According to r2SCAN, rhombohedral Al1 As3 In4 N2 [R3m, #160] (in the Ga₄AlN₂As₃ lattice) has an average DOS within approximately ±0.2 eV of the Fermi level of 0.093 states/eV per atom. At the LDA level, cubic Ga1 Ni4 Ti1 [F4̄3m, #216] (in the ZrNi₄Ga lattice) shows an average DOS within approximately ±0.2 eV of the Fermi level of 0.977 states/eV per atom. At the SOGGA level, hexagonal In1 Pt1 Zr1 [P6̄2m, #189] shows an average DOS within approximately ±0.2 eV of the Fermi level of 0.310 states/eV per atom, a polycrystalline shear modulus in the Voigt-Reuss-Hill approximation of 69.28 GPa, a modulus of elasticity (Hill average) of 181.8 GPa, a single-crystal elastic constant C11 of 262.9 GPa, a single-crystal elastic constant C12 of 117.3 GPa and a single-crystal elastic constant C13 of 129.2 GPa. According to r2SCAN, cubic Ir1 Pd1 Si1 [F4̄3m, #216] has an average DOS within approximately ±0.2 eV of the Fermi level of 0.345 states/eV per atom, an average vF of 8.713 10⁵ m/s, a polycrystalline shear modulus in the Voigt-Reuss-Hill approximation of 83.78 GPa, a modulus of elasticity (Hill average) of 224.1 GPa, a single-crystal elastic constant C11 of 417.3 GPa and a single-crystal elastic constant C12 of 135.6 GPa. At the HSE06 level, tetragonal Cd2 N1 Sn1 Y1 [P4/mmm, #123] shows an average DOS within approximately ±0.2 eV of the Fermi level of 0.179 states/eV per atom. At the r2SCAN level, tetragonal Mo1 Ni2 Pt1 [I4̄m2, #119] shows an average DOS within approximately ±0.2 eV of the Fermi level of 0.751 states/eV per atom, an average vF of 3.190 10⁵ m/s, an unscreened plasma energy averaged over polarisation directions of 4.245 eV, a basal-plane Drude plasma energy ħω_p of 4.866 eV, a c-axis Drude plasma frequency of 2.588 eV and a direction-averaged ρλ of 9.990 10⁻¹⁶ Ω m². At the PBEsol+D3 level, hcp Pb [P63/mmc] shows an average DOS within approximately ±0.2 eV of the Fermi level of 0.518 states/eV per atom and an average vF of 12.33 10⁵ m/s. According to WC, orthorhombic B4 Co2 Ta1 [Immm, #71] has an average DOS within approximately ±0.2 eV of the Fermi level of 0.280 states/eV per atom.